DFT results

* AuCu2Zn (space group I-4m2), (100) surface, 5.6 Å film: PBEsol work function 4.64 eV
* Ta2VFe (space group P4/mmm, No. 123): PET-OMat-S (machine-learned potential) volume 15.0 Å³ per atom
* Zn3CdSe4 (space group Amm2, No. 38): HSE06 formation energy -0.78 eV per atom
* Hf4NbC4 (space group I4/m, No. 87), Mo at the Nb position, 1 out of 4: PBEsol density of states within about 0.4 eV of the Fermi level 0.398 states/eV per atom
* Pd3Sb2S2 (space group I2_13, No. 199), neutral Sb antisite on the S site, 28-atom host supercell: MS1 density of states within about 0.4 eV of the Fermi level 0.325 states/eV per atom
* Sr2ScBiO6 (space group R-3, No. 148), (11-20) face, slab thickness = 11.6 Å: HSE06 ionization potential 6.89 eV
* Mg2MnNi3 (space group P6_3/mmc, No. 194), neutral Mn vacancy, 36-atom host supercell: HSE06 density of states within about 0.4 eV of the Fermi level 0.419 states/eV per atom, spin polarisation near the Fermi level -23.10 %, net spin moment of the cell 24.2 μB, largest spin moment on one atom 3.956 μB
* Sn4Si3Ge5 (space group Cm, No. 8), Ga at the Sn position (site 2 of 4), doped with 6.25% gallium: r²SCAN density of states within about 0.4 eV of the Fermi level 0.093 states/eV per atom
* Sc2TaNbO8 (space group Cm, No. 8): PBEsol formation energy -3.22 eV per atom
* MgP2 (space group Cmce, No. 64), Sn at the P position (4-fold site), 1 out of 24: MACE-MPA-0 (machine-learned potential) substitution energy 0.88 eV
* Ba3ScNb2O9 (space group P-3m1, No. 164), neutral Sc antisite on the Nb site, 45-atom host supercell: MS-PBEl (remark: doubtful: the average over energy may be far from the value at the Fermi level itself, and can even change the other way) density of states within about 0.4 eV of the Fermi level 0.152 states/eV per atom
* Mg2Au4AgAl (space group R-3m, No. 166), (11-20) face, slab thickness = 4.5 Å: HSE06 calculated band gap 0.00 eV
* SrV2O6 (space group C2/m), (010) surface, 7.3 Å film: HISS+SOC (remark: doubtful: it includes the strain energy of another functional's geometry) surface energy 0.56 J/m²
* ZrMoSi (space group Pnma, No. 62), (100) face, slab thickness = 13.9 Å: r²SCAN surface energy 3.00 J/m²
* Ir2Cu3Al5 (space group C2/m, No. 12), Pd at the Cu position (10-fold site), 1 out of 12: HSE06 substitution energy -1.21 eV
* Cu5In (space group P-62m, No. 189), (10-10) face, slab thickness = 11.9 Å: LDA (remark: doubtful: it includes the strain energy of another functional's geometry) surface energy 2.20 J/m²
* Au5Zn4Al (space group P4/mmm), (110) surface, 8.9 Å film: WC density of states within about 0.2 eV of the Fermi level 0.263 states/eV per atom
* Cd3Hg2S5 (space group Imm2, No. 44): HSE06 calculated smallest direct gap 1.292 eV
* NbW2MoS8 (space group P1), Cr substituting for W (site 1 of 2), 1 in 6: r2SCAN+rVV10 substitution energy 0.90 eV
* TaWSSe3 (space group P3m1, No. 156): rVV10 density of states within about 0.4 eV of the Fermi level 0.379 states/eV per atom
* Mg3RuZn8 (space group P3m1, No. 156), Sn at the Mg position (next to 1 Mg, 3 Ru and 12 Zn), 1 out of 9: r2SCAN+SOC density of states within about 0.4 eV of the Fermi level 0.246 states/eV per atom
* CrN (space group P63/mmc), (11-20) surface, 6.6 Å film: PBEsol (remark: doubtful) surface energy 2.88 J/m²
* Mn3Cr5Co4Ge4 (space group P-43m, No. 215): MS-PBEl (remark: doubtful) density of states within about 0.4 eV of the Fermi level 0.339 states/eV per atom, spin polarisation near the Fermi level 93.22 %, largest spin moment on one atom 3.131 μB
* BaMgZnGa2 (space group I-4m2): v2-sregTM density of states within about 0.2 eV of the Fermi level 0.444 states/eV per atom
* CeP2 (space group P21/c): MACE-MPA-0 (machine-learned potential) formation energy -1.03 eV per atom
* In5AlAs2Sb4 (space group P1, No. 1), P at the Sb position (site 2 of 4), 1 out of 12: r²SCAN lattice constant a 4.452 Å, lattice constant b 8.922 Å, lattice constant c 9.994 Å, mean distance from the doped site to its 4 nearest neighbours 2.567 Å, change in volume per atom -1.780 %
* Pt2CoNi3Cu2Ru8 (space group I4mm, No. 107): PBEsol density 12.81 g/cm³, mean distance to the nearest neighbour 2.570 Å, lattice constant a 3.708 Å, lattice constant c 29.42 Å, mean distance from Ni to its 12 nearest neighbours 2.574 Å, mean distance from Co to its 12 nearest neighbours 2.573 Å
* NbFeSe2 (space group P2_1/c, No. 14), free-standing 2D crystal, 2 monolayers: GAM density of states within about 0.2 eV of the Fermi level 0.434 states/eV per atom, spin polarisation near the Fermi level -15.13 %, largest spin moment on one atom 2.447 μB
* Cu2AlBS4 (space group I-4, No. 82), (100) face, slab thickness = 10.1 Å: PBEsol electron affinity 5.04 eV
* CaY2Te3 (space group P-3m1, No. 164), (11-20) face, slab thickness = 6.5 Å: vdW-DF2 work function 3.44 eV
* NbRhPtCu (space group I-4m2), Fe substituting for Rh, 1 in 8: PBEsol density of states within about 0.4 eV of the Fermi level 0.495 states/eV per atom, spin polarisation near the Fermi level -11.62 %, net spin moment of the cell 1.001 μB, largest spin moment on one atom 1.364 μB
* BaAlGe (space group P-6m2, No. 187), neutral Al vacancy, pure-element reservoirs, 24-atom supercell: r²SCAN (remark: doubtful: it includes the strain energy of another functional's geometry) formation energy 0.98 eV